HSE06 at r²SCAN's lattice predicts that beryllium on the indium site neighboring a hydrogen interstitial defect in indium phosphide InP (charge state 0, C_3v symmetry) (remark: further local modes may be missing) has a bond length H-P (at the defect, 64-site cell, one k-point) of 1.417 Å and a bond length Be-H (at the defect, 64-site cell, one k-point) of 2.079 Å.

PBEsol at r²SCAN's lattice gives Zn on Ga's site next to interstitial H in zinc-blende GaP (F-43m) (charge 0, C3v symmetry) a bond length H-P (at the defect, 64-site cell, one k-point) of 1.429 Å.